DFT results

Formula  Space group  System  Method  Result
ZnAl$_{2}$Se$_{4}$  I4$_{1}$/amd  Te replacing Se, 1 of 32 replaced  DFT-PBEsol  lattice constant a 7.480 Å; lattice constant c 10.57 Å; mean distance from the doped site to its 4 nearest neighbours 2.667 Å; change in volume per atom 0.854 %
Mg$_{3}$RhCu$_{2}$In$_{3}$  P$\bar{6}$2m  -  DFT-PBEsol  energy of formation -0.2 eV per atom
Y2PdCuAl4  Amm2  -  optPBE-vdW  density of states within about 0.2 eV of the Fermi level 0.313 states/eV per atom
KICl$_{2}$(001) surface  C2/c  17.3 Å thin film  DFT-PBEsol  ionization potential 6.3 eV
NaBa3Ru2O9  P-3m1  neutral Na interstitial, 30-atom cell, from the pure elements  PET-OMat-S (machine-learned potential)  defect formation energy 0.6 eV
AuAsO3  C2/m  (100) surface, 7.3 Å film  DFT-r2SCAN  calculated band gap 0.3 eV
Cd2HgSe2Te  Cm  neutral Hg-on-Cd antisite (next to 2 Se and 2 Te), 36-atom cell  DFT-HSE06  mean outward shift of the defect site's first shell of neighbours 0.009 Å; largest shift of a host atom 0.026 Å
Co3C2Se2O10  C2/m  Ni substituting for Co (site 1 of 2), 1 in 6  r2SCAN+rVV10  calculated widest gap near the Fermi level 1.341 eV; calculated gap between filled and empty levels 1.341 eV